Calculated properties

[r2SCAN] orthorhombic HoRhZn (space group Pnma) (remark: 4f moments left out): net magnetic moment = 0.0 μB per atom
[r2SCAN] LaNi3Ge2 (space group Imma), (101) surface, no spin: surface energy = 1.0 J/m²
[r2SCAN] Rb2TiSi6O15 (space group Cc), (110) surface: surface energy = 1.3 J/m²
[r2SCAN+rVV10] tetragonal La2O (space group P4/mmm): net magnetic moment = 0.0 μB per atom